Computed values

The (110) face of CsCl-type MgPd (space group Pm-3m) (4.5-Å-thick slab) was studied in GGA-PBE, where its WF equals 3.90 eV.
Within SevenNet-l3i5 (machine-learned potential), Zn substituting for Ga (site 1 of 3) in Ga3Al2As5 (space group Cm) (1 in 9) is found to have a substitution energy of 0.27 eV.
Ba6N2BiAs (space group Fm-3m) was studied in r2SCAN meta-GGA, where its calculated density equals 5.730 g/cm³, its mean nearest-neighbour (NN) spacing equals 2.967 Å, its unit-cell edge length a equals 10.96 Å, its average distance d_avg from Bi to the 12 nearest atoms equals 3.875 Å and its average distance d_avg from As to the 12 nearest atoms equals 3.875 Å.
A sheet of HfZr2TiSe8 (space group P2/m) (1 layer) was studied in r²SCAN+D3(BJ), where its E_form equals -1.41 eV/atom.